Computed values

At the SCAN level, the zinc tin phosphide ZnSnP$_{2}$ [P$\bar{4}$m2] (-0.8% biaxial strain in the (001) plane) shows a volume per atom of 22.3 Å³/atom.